Calculations on an interstitial Mn atom in OSG (SiCOH) with two methyl groups per three Si atoms (in the 0 charge state, mean over the most stable site of each cell) with DFT (r2SCAN) (remark: not checked against measurements; the glass is a bond-switching model) yield a solution energy relative to bulk Mn of 2.21 eV and a solution energy with a gas-phase Mn atom as reference of -1.02 eV.
Calculations on Si_Hf near the a-HfO2/a-SiO2 interface (d = 0.3 Å from interface 2 into a-HfO2, local coordination 7 × O) with DFT (r2SCAN) (remark: one site in one model; the glass itself may hold the carrier; involves a charge at which the stack's own anions bond to each other; not converged with the cell's size; the same calculation in HSE06 missed its lab check) yield a defect level (+2/0) above EV of a-HfO2 of 0.20 eV.
Calculations on an O atom (bonded to 1 H at 0.98 Å, 1 Zn at 1.95 Å and 1 Hf at 2.15 Å; bonded to the added H; 0.2 Å into the amorphous HfO2 from the interface) at an O vacancy with added H (charge +3; 1.0 Å into the amorphous HfO2 from the interface) in a stack of amorphous HfO2 on amorphous InGaZn4O7 with hybrid DFT (HSE06) (remark: one small model of the interface; includes a wider rearrangement of the stack; atoms move off their sites; the passivant doesn't stay bonded at the defect) yield a ground-state IAO charge of O of -0.92 e.
Calculations on a B atom (bonded to 3 F, and to O of the surface) of intact adsorbed BF3 on fluorinated monoclinic HfO2(001), with 7.6 bridging F per nm² (coverage 0.95 per nm²) with HSE06 ΔSCF on r2SCAN+rVV10 geometries (remark: its lab check passed, but had no case like this; one of several forms of this termination; the surface is metastable, as it has a lower form) yield a B 1s core ionization energy (relative to the vacuum level of the surface with no adsorbate, calibrated using one experimental peak) of 200.14 eV.
With DD-PBE0 on HSE06 geometries, we obtain for Cu_Mg in magnesium oxide (charge 0, spin 1/2, about D4h symmetry, nucleus: Mg with 6 O at 2.09 to 2.17 Å, 4.2 Å from the atom with the most spin, mean of 2 alike) a magnesium-25 quadrupole coupling constant eQV_zz/h of 3.60 MHz and a local spin population from Voronoi analysis of 0.004 electrons.
With ωB97M-V/SMD//B3LYP-D4, we obtain for the Mo–O bond-breaking step in the wet etching of MoO3 (modeled by the MoO2(OH)-OMoO2OH cluster) by CH3COOH(aq) (1 M etchant, 3 more waters treated explicitly, bond from the metal to the incoming group forms first) (remark: this method missed its lab check; includes the metal's uptake of water; the metal may hold too few waters; forms with a further bridge, which can be much lower, were left out) a Gibbs free energy of association of the separated reactants into the reactant complex at 25 °C of -3.3 kJ/mol, a Gibbs free energy change ΔG on going from the separated reactants to the second TS (Mo–O bond formation) at 25 °C of 14.5 kJ/mol and a Gibbs free energy change at 25 °C from the separated reactants to the second intermediate, with the bond intact and a new non-water ligand on the metal center of -5.2 kJ/mol.
Calculations on solid tungsten formation via WOCl4(g) + 1/2 CH3CH(CH3)OH(g) → W(s) + 3/2 CO(g) + 4 HCl(g) with optB88-vdW//rev-vdW-DF2 (remark: this method missed its lab check, putting depositions too far uphill) yield a reaction energy (electronic) of 4.60 eV, a Gibbs reaction energy at 200 °C, all gases at 1 bar each of 1.45 eV, a Gibbs reaction energy at 300 °C, all gases at 1 bar each of 0.90 eV and a Gibbs reaction energy at 400 °C, all gases at 1 bar each of 0.34 eV.
Calculations on Ba_Pb in orthorhombic lead zirconate (at the 4h position with 8 O nearest neighbours, average bond length 2.73 Å) with DD-RSH-CAM yield a nearest-neighbor Ba-O distance (charge state 0) of 2.66 Å and a displacement of Ba from the lattice site in charge state 0 of 0.35 Å.
Calculations on an O atom (bonded to 3 Ga; 3.32 Å from the defect) at interstitial H (charge -1; as H on metal; nearest metals In at 1.7 Å, Zn at 2.7 Å, Zn at 2.9 Å, Ga at 3.3 Å and Ga at 3.8 Å) in amorphous In-Ga-Zn oxide (In:Ga:Zn = 2:3:1) with DFT (r2SCAN) (remark: such values missed their lab check; a learned potential made the glass; usually not the lowest form at this charge; includes a lasting rearrangement of the glass) yield a ¹⁷O quadrupole coupling constant (C_Q) of 5.12 MHz and a ηQ of 0.39.
Calculations on one N atom on free-standing graphene with a trivacancy (in the landing configuration) with RPBE-D3(0) on r2SCAN+rVV10 geometries (remark: bonds of the sheet break open) yield a total magnetization of 1 Bohr magnetons.
Calculations on Os on Zr's site in monoclinic ZrO2 in P21/c (charge -1, spin 1/2, about C1 symmetry, nucleus: Zr with 7 O at 2.04 to 2.29 Å, 3.34 Å from the atom with the most spin) with r2SCAN on HSE06 geometries (remark: not checked against measurements) yield a quadrupolar coupling constant of ⁹¹Zr of -25.6 MHz.
With hybrid DFT (HSE06), we obtain for Mo_Ge in tetragonal germanium dioxide (overall spin moment 2 μB when the defect charge is 0, 3 μB when it is -1) an ε(0/1−) − Ev of 3.70 eV and an Ec − ε(0/1−) of 0.07 eV.
With r2SCAN+rVV10, we obtain for the reaction Si-C + CH3OH → Si-OCH3 + H-C of one molecule with one Si-C bond in CH2-bridged OSG (SiCOH) with CH2 at 25% of the bridging sites (modeled as Si32C16O48H32) (at one 1.84 Å bond picked for a low product, with the attacked Si bonded to 3 O and 1 C, and the leaving C to 2 H and 2 Si at angles of 106°, 111° and 117° to the bond, before the molecule comes) (remark: the glass is a bond-switching model) a QTAIM charge of the attacked Si center of 3.15 e and a net Bader charge on the departing C of -1.39 e.
With r2SCAN+rVV10//rev-vdW-DF2, we obtain for the reaction Ru(acac)2(CO)2* + O* → Ru(CH3C(O)CHC(CH2)O)(acac)(CO)2* + OH* on Ru(10-11) (acac: acetylacetonate) (remark: this method puts whole depositions too far uphill) a reaction energy with each species adsorbed separately of -0.32 eV.
Calculations on Cu_Y in cubic yttrium oxide (charge +2, spin 1, on the Y site with 6 O at a mean 2.28 Å, about C1 symmetry, nucleus: O with 4 Y at 2.24 to 2.33 Å, 2.8 Å from the atom with the most spin) with PBEsol on HSE06 geometries (remark: a lower, rearranged state exists) yield a ¹⁷O isotropic hyperfine coupling constant of -1.97 MHz, an axial component of the ¹⁷O hyperfine tensor, (A∥ − A_iso)/2 of -7.10 MHz, an electric quadrupole interaction constant eQV_zz/h of O-17 of -1.74 MHz and a local spin population from Voronoi analysis of 0.092 electrons.
Calculations on Be_Si-Mg_Si in 4H-silicon carbide (4H polytype, charge -1, spin 1/2, on the hexagonal site of Si and the hexagonal site of Si, about C1 symmetry, nucleus: C with 1 Be at 1.78 Å, 2 Si at 1.86 Å and 1 Mg at 2.19 Å, 3.6 Å from the atom with the most spin) with hybrid DFT (HSE06) (remark: may be spin-contaminated) yield a ¹³C isotropic hyperfine parameter a_iso of 9.16 MHz, a dipolar ¹³C hyperfine coupling constant T (A∥ = a_iso + 2T) of 26.0 MHz, a local spin population from Voronoi analysis of 0.271 electrons, a s-projected spin magnetization within the atom's PAW sphere of 0.006 electrons and a p-projected spin magnetization within the atom's PAW sphere of 0.141 electrons.